| formula | case | theory | remark | adsorption energy, defined as E(adsorbate/surface) − E(surface) − E(free adsorbate) [eV] |
|---|---|---|---|---|
| Mo(NtBu)2(NMe2)2 adsorbed on hydroxylated α-Al2O3(0001), with 15.3 bridging OH per nm² | coverage 0.73 per nm², intact | RPBE-D3//r2SCAN+rVV10 | not checked against measurements | -1.15 |